Computed values

According to r2SCAN, La- and Mo-codoped o-Hf₀.₅Zr₀.₅O₂ (Pca2₁), La at 12.5% and Mo at 6.25% of the cation sublattice (stress-free, one Hf₁₃Zr₁₃La₄Mo₂O₆₄ SQS, monodomain, 1 = long axis, 3 = polarization direction with fluorite as the nonpolar reference) (remark: not checked against measurements) has an effective thin-film piezoelectric constant d33,f, clamped in plane, along c of -5.99 pm/V.
According to r2SCAN, polar orthorhombic (Pca21) ZrO2 with Zn on 3.12% of the cation sites and compensating vacancies on 1.56% of the O sites ((001) film at +2% biaxial strain, one quasi-random Zr31ZnO63 cell, single domain, axis 1 the long one and 3 along the polarization as counted from fluorite) (remark: not checked against measurements) has a d33,f (clamped film, out-of-plane) of -5.74 pm/V.